Compound	Space group	System	Functional	Remark	Result
CH3NH2(ads) → CH2NH2(ads) + H(ads) on NiAl(110) with mixed Al/Ni termination	-	-	harmonic transition-state theory on RPBE//rev-vdW-DF2	-	log10 of the forward rate constant in s⁻¹ (200 °C) -3.6; log10 of the forward rate constant in s⁻¹ (300 °C) -0.9; log10 of the forward rate constant in s⁻¹ (400 °C) 1.1; log10 of the backward rate constant in s⁻¹ (300 °C, per site at unit coverages) 6.3; log10 of the reaction probability per collision from the gas (300 °C) -13.5
B4 zinc oxide	-	Zn-site vanadium, net charge +3 per defect, number density 1 x 10^20/cm^3, scattering by free charge carriers excluded	r2SCAN + T-matrix and Boltzmann transport	this method missed its lab check on dopants that give free carriers; the defect's scattering is probably a little low; the longest shear waves are probably too slow	mean phonon-defect scattering rate (0.5 THz) 0.095 ns⁻¹; mean phonon-defect scattering rate (1 THz) 0.94 ns⁻¹
otherwise hydrogen-covered silicon (001)-(2×1) surface	-	reaction Si2H6(g) → SiH3* + SiH3* (dissociative adsorption) at the two atoms of one dimer (bare Ge and bare Ge), 2.36 nm² supercell	transition-state theory on rev-vdW-DF2//r2SCAN+rVV10	r2SCAN+rVV10 missed its lab check on barriers	log10 of the rate of crossing the barrier in s⁻¹ (from the gas at 1 Torr, per free site, 400 °C) -2.1; log10 of the rate of crossing the barrier in s⁻¹ (from the gas at 1 Torr, per free site, 600 °C) -1.1; log10 of the rate of crossing the barrier in s⁻¹ (from the gas at 1 Torr, per free site, 800 °C) -0.5; log10 of the rate of crossing the barrier in s⁻¹ (from the gas at 1 Torr, per free site, 1000 °C) 0.0; log10 of the rate constant of crossing the barrier in s⁻¹ (from the adsorbed state, 400 °C) 5.9; log10 of the rate constant of crossing the barrier in s⁻¹ (from the adsorbed state, 600 °C) 7.3
niobium nitride	No. 187	neutral Nb vacancy	optB86b-vdW on r2SCAN geometries	not checked against measurements	formation energy (against bulk Nb) 3.71 eV
hydroxylated monoclinic ZrO2(-111) surface with a bridging OH density of 4.5 nm⁻²	-	reaction O-H* + O-Hf(C5H5)(NMe2)2* → (O)2Hf(C5H5)(NMe2)* + HNMe2 (later ligand exchange; following O-H* + HfCp(NMe2)3 → O-Hf(C5H5)(NMe2)2* + HNMe2; the grafted Hf is bonded to two O of the surface), 1.33 nm² supercell	RPBE//r2SCAN+rVV10	not checked against measurements	reaction energy (to the separated products) -0.70 eV; reaction energy (to the separated products, at the best site found) -1.07 eV; reaction energy (to the adsorbed products, before desorption) -0.14 eV; desorption energy of the gaseous product -0.57 eV
SiF3N(CH3)2* dissociation to SiF2N(CH3)2* + F* on Si-terminated PtSi(011) (cell axes ordered b < a < c)	-	-	r2SCAN+rVV10//rev-vdW-DF2	the same calculation in rev-vdW-DF2 missed its lab check	activation barrier from the adsorbed reactant 0.47 eV; energy of the transition state relative to the gas-phase reactant -0.62 eV
anatase polymorph of TiO2 with 1 Ba and 2 Ta incorporated substitutionally at Ti sites for every 16 formula units	-	energetically preferred among sampled configurations, mechanically free, P1 structure	HSE06 on r2SCAN+rVV10 geometries	not checked against measurements	calculated band gap 3.27 eV
cubic calcium fluoride	-	Ru in an interstitial position, growth conditions chosen to minimise the dopant's formation energy, Ru chemical potential 0 eV referenced to the element	r2SCAN with HSE06 band edges	a lower state may be missing; not checked against measurements	formation energy with Fermi level at valence band top (charge +1) 0.51 eV; formation energy with Fermi level at valence band top (charge 0) 7.85 eV; formation energy with Fermi level at valence band top (charge -1) 15.97 eV; formation energy with Fermi level at valence band top (charge -2) 23.90 eV; formation energy with Fermi level in mid gap 5.24 eV
reaction GaF(g) → Ga(g) + F(g)	-	-	ωB97M-V//ωB97X-D3(BJ)	not checked against measurements	bond dissociation energy at 0 K 5.96 eV
Si(100)-(2×1):H with one H on each dimer atom	-	etch step (*Si)2Si(OH)2 + H2O(g) + NH3(g) → (*Si)Si(OH)3 + *SiH + NH3(g) (H2O breaking the Si-Si back bond, with NH3 as the proton's relay; once the site has reacted with 1 H2O), 1.18 nm² supercell	HSE06-D3(BJ)//r2SCAN+rVV10 with a ωB97M-V cluster correction	not checked against measurements	co-adsorption energy of both molecules before reaction (negative if bound) -0.97 eV; reaction energy (from the separated reactants to the separated products) -0.87 eV; reaction energy (from the separated reactants to the adsorbed products, before desorption) -1.37 eV; desorption energy of the gaseous product 0.50 eV
amorphous In-Ga-Zn oxide (In:Ga:Zn = 2:1:2)	-	O atom (neighbours Zn at 1.95 Å (which has 3 O), Zn at 1.99 Å (4 O), In at 2.07 Å (4 O); 2.84 Å from the defect) at an O vacancy holding one H (charge +1; as H on metal; the missing O was bonded to 1 In, 1 Ga and 2 Zn; nearest metals Zn at 2.0 Å, Zn at 2.0 Å, Ga at 2.2 Å, In at 2.9 Å and Zn at 3.1 Å)	r2SCAN ΔSCF	not checked against measurements; a learned potential made the glass; includes a lasting rearrangement of the glass; without the cell's charged background, about 0.2 eV higher per unit of positive charge	core-level O 1s binding-energy shift (relative to its element's mean in the defect-free film) 0.32 eV
amorphous In-Ga oxide (In:Ga = 1:2)	-	O atom (bonded to 1 In and 2 Ga at 1.86 to 2.09 Å), defect-free, quenched sample 2	r2SCAN with semicore states	such values missed their lab check; a learned potential made the glass	quadrupole coupling C_Q of ¹⁷O 5.88 MHz
SiCl2_ads → SiCl_ads + Cl_ads on silicon-terminated NbSi2(10-12)	-	-	harmonic transition-state theory on rev-vdW-DF2	this method missed its lab check on barriers	log10 of the forward rate constant in s⁻¹ (200 °C) 10.2; log10 of the forward rate constant in s⁻¹ (300 °C) 10.6; log10 of the forward rate constant in s⁻¹ (400 °C) 10.9; log10 of the backward rate constant in s⁻¹ (300 °C, per site at unit coverages) 3.5; log10 of the reaction probability per collision from the gas (300 °C) 0.0
an O vacancy near the interface of orthorhombic Hf0.5Zr0.5O2(100) on amorphous SiO2	-	5.7 Å into the orthorhombic Hf0.5Zr0.5O2 from interface 2, at a site bonded to 2 Hf + 1 Zr	DFT-HSE06	one site in one model; this method missed its lab check	effective correlation energy U (charge -1) -0.13 eV
wurtzite AlN with 16.7% Gd on the cation sublattice	-	Al40Gd8N48 SQS (one configuration), (0001) film strained biaxially by 0%, homogeneous +P to -P or reverse switching through the layered hexagonal structure	DFT-PBEsol	-	spontaneous polarization (half the charge switched along c) 120.2 μC/cm²
monoclinic HfO2	P21/c	P on O's site, on the O site with 3 Hf neighbours at a mean 2.08 Å, net spin 0 μB at charge +1 and 1 μB at charge 0	DD-r2SCAN	it has rearranged away from the named sites; one charge is never the lowest (negative U)	mass-weighted displacement ΔQ between the charge states (+1/0) 5.34 amu^½ Å; largest displacement of an atom between the charge states (+1/0) 0.57 Å
BBB_ads → B2_ads + B_ads on aluminum-terminated Al3Ti(110)	-	-	r2SCAN+rVV10//rev-vdW-DF2	not checked against measurements; the surface itself rearranges	reaction energy (each species adsorbed separately) 0.76 eV
zinc-blende boron nitride	-	B-site Zr	DFT-HSE06	this method missed its lab check	highest stable charge 1 e; lowest stable charge 0.00 e
Be-substituted rocksalt MgO (4 Be_Mg per 16-f.u. cell)	-	one quasi-random supercell, (111)-oriented film, -1% epitaxial strain, P1 symmetry	DFT-PBEsol	not checked against measurements; for one orientation of the dopants	strain energy relative to the stress-free cell 3.6 meV per formula unit; mean in-plane stress (positive if tensile) -3.2 GPa
tetragonal (P42/nmc) Hf0.5Zr0.5O2 with Ca on 3.12% of the cation sites and compensating vacancies on 1.56% of the O sites	-	clamped to the polar phase's (001) plane at 0% biaxial strain, in its own lowest orientation, one quasi-random Zr16Hf15CaO63 cell	r2SCAN+rVV10	-	effective coordination number of O 3.2; mean bond length of O 2.142 Å
β-Si3N4(0001) with 6.0 NH2 and 6.0 NH per nm²	-	reaction N-Hf(NH2)2(NMe2)* + NH3 → N-Hf(NH2)3* + HNMe2 (co-reactant's ligand exchange; following N-H* + Hf(NMe2)4 → N-Hf(NMe2)3* + HNMe2 and then N-Hf(NMe2)3* + NH3 → N-Hf(NH2)(NMe2)2* + HNMe2 and then N-Hf(NH2)(NMe2)2* + NH3 → N-Hf(NH2)2(NMe2)* + HNMe2; the grafted Hf is bonded to one N, one NH and one NH2 of the surface), 1.50 nm² cell	HSE06-D3(BJ)//r2SCAN+rVV10	not checked against measurements	adsorption energy before reaction (negative if bound) -0.75 eV; reaction energy (from the separated reactants to the separated products) 0.23 eV; reaction energy (from the separated reactants to the separated products, at the best site found) 0.13 eV; reaction energy (from the separated reactants to the adsorbed products, before desorption) -0.47 eV; desorption energy of the gaseous product 0.70 eV
a 4-atom In cluster on bare AlN(10-10)	-	lowest heaped or upright form	r2SCAN+rVV10	-	shortest In-In distance within the cluster 2.88 Å; shortest distance to a surface N atom 2.25 Å; net Bader charge on the cluster 0.56 e; net Hirshfeld spin moment on the cluster 0.0 μB; adhesion energy against the free cluster frozen in this shape (positive if bound) 5.00 eV
amorphous phase of In-Ga-Zn-O with 3:1:1 cation stoichiometry	-	In atom (with a share of the trapped electrons; neighbours O at 2.19, 2.20, 2.23 and 2.24 Å; nearest metal In at 2.99 Å; 1.92 Å from the defect) at an O vacancy holding one H (charge -1; as H on metal; the missing O was bonded to 3 In; nearest metals In at 1.8 Å, In at 1.9 Å, In at 2.1 Å, Ga at 3.5 Å and In at 3.7 Å)	r2SCAN ΔSCF	not checked against measurements; a learned potential made the glass; it may ionize in a larger cell; metals trap two of the electrons, and in HSE06 such forms are almost never as stable as charge +1; without the cell's charged background, about 0.2 eV higher per unit of positive charge	core-level In 3d binding-energy shift (relative to its element's mean in the defect-free film) -0.48 eV
trimolybdenum silicide	No. 223	antisite Mo on the Si sublattice	RPBE + dilute-defect thermodynamics with r2SCAN vibrations	not checked against measurements	log10 of the equilibrium concentration per lattice site at 400 °C (stoichiometric crystal) -11.0; log10 of the equilibrium concentration per lattice site at 400 °C (0.2 at.% excess Mo) -2.7; log10 of the equilibrium concentration per lattice site at 400 °C (0.2 at.% excess Si) -19.4